Calculated properties

## Y2Au6Si3 [P-62m, hexagonal]
a learned potential, harmonic, on a structure that the potential relaxed and DFT didn't results
frequency of the softest zone-centre optic mode with a machine-learning interatomic potential (negative when imaginary): 52 cm⁻¹
MLIP highest zone-center phonon frequency without the non-analytical correction: 376 cm⁻¹
lowest cell-doubling zone-boundary phonon frequency (MLIP, imaginary modes shown as negative): 33 cm⁻¹
largest imaginary phonon frequency from a machine-learning potential (given as negative, 0 if none): 0 cm⁻¹
maximum phonon frequency (machine-learning potential): 378 cm⁻¹
⟨ωph⟩ (ML potential): 156 cm⁻¹

## KNa4LiAl2F12 [R3]
a learned potential, harmonic, on a structure that the potential relaxed and DFT didn't results
frequency of the softest zone-centre optic mode with a machine-learning interatomic potential (negative when imaginary): 62 cm⁻¹
MLIP highest zone-center phonon frequency without the non-analytical correction: 688 cm⁻¹
lowest cell-doubling zone-boundary phonon frequency (MLIP, imaginary modes shown as negative): 35 cm⁻¹
largest imaginary phonon frequency from a machine-learning potential (given as negative, 0 if none): 0 cm⁻¹
maximum phonon frequency (machine-learning potential): 690 cm⁻¹
⟨ωph⟩ (ML potential): 292 cm⁻¹